{"formula": "V2AgO6", "sg": "P-1, No. 2", "case": "(1 0 0) slab, 6.9-Å-thick slab", "xc": "HSE06", "remark": "doubtful", "IP [eV]": 7.69}
{"formula": "CuAl7", "sg": "Fm-3m, No. 225", "xc": "r²SCAN", "D(E) averaged from about 0.4 eV below to about 0.4 eV above E_F [states/eV per atom]": 0.344}